Al₃InSi₂S₂ in C2 by DFT (LDA) (remark: doubtful: it includes the strain energy of another functional's geometry) => ΔH_mix relative to Al₂SiS (I-42d) and In₂SiS (I-42d) -4.714 meV atom⁻¹
AlInSiS in Cc by MS2 (remark: doubtful: it includes the strain energy of another functional's geometry) => ΔH_mix relative to Al₂SiS (I-42d) and In₂SiS (I-42d) -9.199 meV atom⁻¹